DFT results

La2NCl in #166
functional: HSE03+SOC
DOS near EF (about ±0.2 eV): 0.264 states/eV per atom
average Fermi velocity: 4.485 10⁵ m/s

Ga3BN2As2 in #8
functional: OFR2
DOS near EF (about ±0.2 eV): 0.066 states/eV per atom